Calculated properties

PBEsol on r2SCAN geometries predicts that Fe migration by the interstitial mechanism in NiSi2 (Fm-3m) (remark: not checked against measurements) has a migration energy for three-dimensional diffusion of 3.71 eV, a formation energy of the highest transition state for Fe migration, referenced to bulk Fe of 3.51 eV, an energy of the true interstitial relative to the lowest-energy configuration, in which it occupies a host site of 0.36 eV and an Em for the direct interstitial mechanism, solute never residing on a host site of 4.03 eV.
HSE06 on r2SCAN geometries predicts that an O atom (bonded to 4 Zn; 3.58 Å from the defect) at an O vacancy (charge +2; the missing O was bonded to 1 In and 2 Zn; nearest metals Zn at 1.9 Å, Zn at 2.2 Å, Zn at 2.6 Å, In at 3.0 Å and In at 3.4 Å) in a-In–Ga–Zn–O with cation ratio In:Ga:Zn = 1:1:4 (remark: such values missed their lab check; a learned potential made the glass) has a C_Q(¹⁷O) of -1.45 MHz.
TASK gives a Ge vacancy near the interface of GeO2 on Ge(001) (5.1 Å into the Ge from interface 1, at a site bonded to 4 Ge) (remark: one site in one model; one charge is only metastable; a nearby site is lower; a lower state of another sort isn't counted; not converged with the cell's size; the same calculation in HSE06 missed its lab check) a Fermi energy relative to the Ge VBM at which charge states -3 and -4 are equally stable of 1.01 eV.
r2SCAN on r2SCAN+rVV10 geometries predicts that a surface Hf atom (bonded to 6 O, and to Cl of the adsorbate; 1.2 Å below the adsorbate-free surface's top heavy atom) beside the adsorbed product of the step O-H* + Si2Cl6 → O-Si(SiCl3)Cl2* + HCl (SiCl3 = trichlorosilyl) on (001)-oriented monoclinic HfO2 after surface hydroxylation (7.6 × 10¹⁴ OH/cm² in bridging sites) (coverage 0.95 × 10¹⁴ cm⁻²) (remark: the product may have lower forms) has an atoms-in-molecules (AIM) charge on Hf in the ground state of 2.62 e and a net Bader charge of the core-ionized hafnium atom, core-hole charge included of 2.74 e.
r2SCAN+rVV10//rev-vdW-DF2 predicts that CFC(O)O adsorbed on the Ir(100) surface (remark: the same calculation in rev-vdW-DF2 missed its lab check) has a ΔEf [H2O(g)/CH4(g)/HF(g)/H2(g) reference] of 3.22 eV.
RPBE on rescaled rev-vdW-DF2 geometries gives Ta in place of one Si atom 4.5 Å below the Mo/Si-terminated tetragonal MoSi2(110) surface (remark: the same calculation in rev-vdW-DF2 missed its lab check on pure metals) a formation energy of substitutional Ta on the Si site (referenced to the elemental solids) of 2.14 eV.
ωB97M-V/SMD//B3LYP-D4 with no outer waters predicts that the aqueous conversion of [Co(C4H5NO4)(H2O)3] (octahedral, quartet, ligand bound by 1 amine N and 2 carboxyl O) to [Co(C4H5NO4)(H2O)2] (square pyramidal, quartet, ligand bound by 1 amine N and 2 carboxyl O) (balanced by liquid water; ligand, in any protonation state: L-aspartate) (remark: not checked against measurements) has a ΔG⦵ at 25 °C of 19.4 kJ mol⁻¹.
G0W0@ωB97X-D3(BJ)//ωB97X-D3(BJ) predicts that gaseous Ta(SiH3)F4 (name: tetrafluoro(silyl)tantalum) (remark: not checked against measurements) has a binding energy of occupied level 7, counted from the highest, with levels of like energy grouped of 16.0 eV, a binding energy of occupied level 8, counted from the highest, with levels of like energy grouped of 16.7 eV, a binding energy of occupied level 9, counted from the highest, with levels of like energy grouped of 17.3 eV, a binding energy of occupied level 10, counted from the highest, with levels of like energy grouped of 17.4 eV, a binding energy of occupied level 11, counted from the highest, with levels of like energy grouped of 17.8 eV and a binding energy of occupied level 12, counted from the highest, with levels of like energy grouped of 18.4 eV.
ωB97X-D3(BJ) predicts that gas-phase abstraction from Ta(CH3O)5 by CH3 to form Ta(CH3O)4(HCHO) and CH4 has a ΔS‡ (298 K, 1 bar, doublet path, vs. separated reactants) of -149.6 J/(mol K) and a ZPE correction to the doublet barrier height measured from the isolated reactants of -1.7 kJ mol⁻¹.
r2SCAN+rVV10 predicts that an isolated Ag atom on the clean (101) surface of anatase-phase TiO2 has a nearest-neighbor O distance at the saddle point of the minimum-barrier hop of 2.40 Å, a transition-state height above the clean surface's topmost atom, for the lowest-barrier hop of 1.94 Å, a q_Bader(TS), lowest-barrier hop of 0.15 e and a magnitude of the adatom's Hirshfeld magnetic moment (spin only) at the easiest hop's transition state of 0.68 μ_B.
PBEsol ΔSCF on r2SCAN+rVV10 geometries predicts that a Cl atom (in Cl2Mo; bonded to Mo) of reacted MoCl5 (split into Cl2Mo (on Ta) and 3 × Cl (on Ta)) on bare θ-TaN(0001), ending in Ta (coverage 1.12 × 10¹⁴ cm⁻²) (remark: not checked against measurements; the surface is metastable, as it has a lower form; other products may be lower) has a BE(Cl 2p3/2) + Φ(adsorbate-free surface) − BE(Cl 2p3/2, Cl bonded to H in HCl gas) of -4.23 eV.
optB88-vdW//rev-vdW-DF2 predicts that the reaction Ni(acac)* + H* → Ni* + Hacac* on Al-terminated NiAl(100) (Hacac: acetylacetone (enol), acac: acetylacetonate) (remark: this method puts whole depositions too far uphill) has a reaction energy for separately adsorbed reactants and products of 0.49 eV.
r2SCAN+rVV10 predicts that a C atom (in C5H5; bonded to H and 2 C; one of 4 alike) of reacted MgCp2 (split into C5H5Mg (on N and Si) and C5H5 (on Si)) on pristine (0001) facet of β-phase Si3N4 (coverage 0.67 × 10¹⁴ cm⁻²) (remark: the surface is metastable, as it has a lower form; other products may be lower) has a bond distance R(C–H) of 1.08 Å, a length of the shortest carbon–carbon bond of 1.35 Å, a longest C–C bond length of 1.45 Å and a Δz above the uppermost heavy atom of the adsorbate-free surface of 3.8 Å.
LAK on r2SCAN geometries predicts that an O atom (bonded to 1 In and 2 Ga; 3.17 Å from the defect) at an O vacancy holding two H (charge 0; as two H on metals; the missing O was bonded to 1 In and 2 Ga; nearest metals Ga at 2.0 Å, In at 2.0 Å, Ga at 2.4 Å, Ga at 3.0 Å and Ga at 3.2 Å) in amorphous In-Ga oxide (In:Ga = 1:5) (remark: such values missed their lab check; a learned potential made the glass) has a C_Q(¹⁷O) of 2.88 MHz.
a mean-field microkinetic model on r2SCAN+rVV10//rev-vdW-DF2 (worse than guessing on published processes) predicts that a thermal MoF6–N2H4 ALD cycle for Mo2N on the Mo/N-terminated (001) face of β-Mo2N (doses: 10 Pa for 2 s then 100 Pa for 10 s, with 5 s purges) (remark: this model missed its lab check; the model lacks some of a nitride's states, so a lack of growth may be false; saturation is unsure, as dense layers rebuild the surface; no growth of Mo2N; that may be false, as this functional puts deposition too far uphill) has a net Mo deposition per ALD cycle at 100 °C of 0.00 atoms/nm², a net N deposition per ALD cycle at 100 °C of 0.00 atoms/nm², a net Mo deposition per ALD cycle at 300 °C of 0.00 atoms/nm², a net N deposition per ALD cycle at 300 °C of 0.00 atoms/nm², a net Mo deposition per ALD cycle at 400 °C of 0.00 atoms/nm² and a net N deposition per ALD cycle at 400 °C of 0.00 atoms/nm².
r²SCAN predicts that an added Si atom (bonded to 1 O at 1.76 Å, 2 Ti at 2.57 to 2.59 Å and 1 Zr at 2.81 Å; 2.1 Å into the orthorhombic Hf0.5Zr0.5O2 from the electrode's outer plane that the polarization points towards) at Si on Zr's site (2.1 Å into the orthorhombic Hf0.5Zr0.5O2 from the electrode's outer plane that the polarization points towards) in a stack of Hf0.5Zr0.5O2 (orthorhombic) between TiN(111) contacts (remark: one small model of the interface; includes a wider rearrangement of the stack; atoms move off their sites; the stack's own moments are left out) has a silicon net charge from Bader partitioning of the ground-state density of -0.46 e and an occupancy gain of the atom carrying the core hole (states within about ±1 eV of EF) of 0.08.
PBEsol on HSE06 geometries predicts that C on N's site next to a vacancy of B in BN (F-43m) (charge 0, spin 1, about C3v symmetry) (remark: such values missed their lab check; not corrected for spin contamination) has a spin-spin contribution to the zero-field splitting D of 3475 MHz and a spin-spin ZFS parameter abs(ESS) of 0.00 MHz.
ωB97M-V/SMD//B3LYP-D4 with no outer waters gives the aqueous [Sc(C2H4NO2)2(H2O)3]⁺ ion (capped octahedral, singlet, ligand bound by 2 amine N and 2 carboxyl O; ligand, in any protonation state: glycinate) a Wiberg bond order of the Sc–O(carboxyl) bond of 0.47, a WBI(Sc–N_amine) of 0.33, a lowest Sc–OH2 Wiberg bond index of 0.30 and a max Wiberg BO for Sc–aqua bonds of 0.32.
r2SCAN on HSE06 geometries predicts that the Se_Si–Te_Si center in Si-I (charge +1, spin 1/2, about C3v symmetry, nucleus: Si with 3 Si at 2.33 to 2.35 Å and 1 Te at 2.57 Å, 4.83 Å from the atom with the most spin, mean of 3 alike) (remark: probably depends on the cell's size; sensitive to the k-mesh; the isotropic part lacks core polarization) has an A_iso(²⁹Si) of -3.13 MHz and an axial component b of the ²⁹Si hyperfine tensor (A∥ = a + 2b) of -1.46 MHz.
PBEsol ΔSCF on HSE06 geometries predicts that an O atom (bonded to 1 S at 1.59 Å and 2 Al at 1.83 to 2.13 Å; bonded to the added S; 1.7 Å into the amorphous Al2O3 from the interface) at an O vacancy with added S (charge +6; 0.9 Å into the amorphous Al2O3 from the interface) in a stack of amorphous InGaZn4O7 capped with amorphous Al2O3 (remark: atoms' shifts narrowly missed their lab check; one small model of the interface; includes a wider rearrangement of the stack; an unsure alignment; atoms move off their sites; the passivant doesn't stay bonded at the defect) has an O 1s chemical shift from the average binding energy in the bulk-like region of the amorphous Al2O3 in the absence of the defect of 2.80 eV, an initial-state (IS) core-level shift ΔEIS of O 1s, with the mean binding energy inside the defect-free amorphous Al2O3 taken as zero of 3.14 eV and a final-state term in ΔEB(O 1s), taking the interior mean of the defect-free amorphous Al2O3 as zero of -0.34 eV.
HSE06+D3(BJ) gives W on Hf's site near the interface of amorphous HfO2 on monolayer WS2 (2.2 Å into the amorphous HfO2 from interface 1, at a site bonded to 7 O) (remark: one site in one model; one charge is only metastable; the defect moves or rebonds away from this site; this method missed its lab check) an ε(-1/-2) − E_VBM (monolayer WS2) of 2.86 eV, a (-1/-2) defect level below EC of 1L WS2 of -0.79 eV, a trap energy ET − EV for the -1/-2 transition, with respect to the a-HfO2 valence band of 4.13 eV and a conduction band minimum of amorphous HfO2 minus the (-1/-2) charge transition level of 1.42 eV.
ωB97X-D3(BJ) predicts that the gas-phase reaction SnCl2I2 + HI → SnClI3 + HCl has a 298 K reaction entropy at 1 bar of -8.9 J/(mol K) and a change in zero-point energy on reaction of 2.1 kJ mol⁻¹.
HSE gives the Al_Si–P_Si center in zircon (ZrSiO4) (global-minimum configuration found for each charge state) (remark: not checked against measurements) a formation energy change ΔE_form of the defect in charge state 0 for a -1.5% hydrostatic change in cell volume of 60 meV, a formation energy change ΔE_form of the defect in charge state 0 for a +1.5% hydrostatic change in cell volume of -62 meV, a formation energy at -2% (001) biaxial strain relative to the unstrained crystal, q = 0 of 55 meV, a formation energy at +2% (001) biaxial strain relative to the unstrained crystal, q = 0 of -60 meV, a ΔE_form (-1% strain, uniaxial stress ∥ [100], q = 0, most stable orientation) of 13 meV and a ΔE_form (+1% strain, uniaxial stress ∥ [100], q = 0, most stable orientation) of -15 meV.
LAK on r2SCAN geometries gives an O atom (bonded to 1 In and 2 Ga; to 2 In and 2 Ga without the defect; 2.50 Å from the defect) at an O vacancy (charge +2; the missing O was bonded to 3 In; nearest metals In at 2.0 Å, In at 2.3 Å, In at 2.4 Å, Ga at 3.1 Å and Ga at 3.4 Å) in a-In–Ga–Zn–O with cation ratio In:Ga:Zn = 3:2:1 (remark: such values missed their lab check; a learned potential made the glass) a C_Q(¹⁷O) of 4.31 MHz.